First-principles data

harmonic transition-state theory on r²SCAN+rVV10//rev-vdW-DF2 gives the reaction Mo(C6H6)2* → Mo(cyclo[CCHCHCHCHCH])(C6H6)* + H* on Mo(110) precovered with 11.4 H per nm² (periodic surface cell of 1.75 square nanometres) (remark: the same calculation in rev-vdW-DF2 missed its lab check on clean surfaces' barriers; the barrier may be too high, as the path starts above the reactants' lowest state; any barrier to entering the layer is left out; may be too fast, as any rise to the separated fragments isn't counted) a decadic logarithm of the reactive sticking coefficient at 300 °C in the absence of blocking by the layer of 0.0. harmonic transition-state theory on rev-vdW-DF2 gives the reaction Ru(dmbd)(CO)3* → Ru(dmbd)(CO)2* + CO* on Ru(0001) precovered with 7.5 H per nm² (1.59 nm² cell, dmbd: 2,3-dimethylbutadiene) (remark: this method missed its lab check on clean surfaces' barriers; may be too fast, as any rise to the separated fragments isn't counted) a decadic logarithm of the reactive sticking coefficient at 300 °C in the absence of blocking by the layer of 0.0.